First-principles data

* monoclinic NH4La(C2O4)2 (space group P2_1/c): r²SCAN+rVV10 mean electron effective mass 3.80 electron masses
* C8H10ClN3O2 (space group P-1): r²SCAN+rVV10 mean electron effective mass 5.40 electron masses
* α-GaAgO2: r²SCAN mean electron effective mass 0.36 electron masses
* triclinic HgCr2P4O14 (space group P-1): r²SCAN+U mean electron effective mass 1.50 electron masses
* monoclinic WHgO4 (space group C2/c): r²SCAN mean electron effective mass 0.80 electron masses
* rhombohedral Sc2Te3 (space group R-3c): r²SCAN+rVV10 mean electron effective mass 0.99 electron masses
* monoclinic Rb2LiLaB2O6 (space group P2_1/c): r²SCAN mean electron effective mass 0.61 electron masses
* monoclinic C6H8Cl3NO (space group P2_1/c): r²SCAN+rVV10 mean electron effective mass 3.40 electron masses